DFT results

Within r2SCAN, Sr3Cu2Ga7 in R-3m is found to have an electronic DOS at the Fermi energy of 0.37 per eV per atom. Hf4NiGe4 in C2/m was studied in r2SCAN, where its imaginary dielectric function ε<sub>2</sub> (interband only) at 3 eV equals 14 and its imaginary dielectric function ε<sub>2</sub> (interband only) at 5 eV equals 13.